Calculated properties

compound; space group; theory; remark; formation enthalpy [eV per atom]; observed
rock salt zirconium nitride; -; MS2; doubtful: it includes the strain energy of another functional's geometry; -1.88; formation enthalpy -365.3 kJ/mol (298.15 K)
BaLi2S2; P-3m1; PBEsol; -; -1.63; -
TlCs4F5; C2/m, No. 12; r²SCAN; doubtful: it includes the strain energy of another functional's geometry; -2.63; -
Zr2SnCaO6; P4/mmm, No. 123; LAK; doubtful: it includes the strain energy of another functional's geometry; -3.01; -
Al3P2As; Imm2, No. 44; PBE+D3(BJ); doubtful: it includes the strain energy of another functional's geometry; -0.52; -
Ni9FeMn2; P4/mmm, No. 123; WC; doubtful: it includes the strain energy of another functional's geometry; -0.10; -
AlRuCe2O6; P4/mmm, No. 123; LDA; doubtful: it includes the strain energy of another functional's geometry; -2.94; -
WHfSSe3; P3m1; LDA; doubtful: it includes the strain energy of another functional's geometry; -0.88; -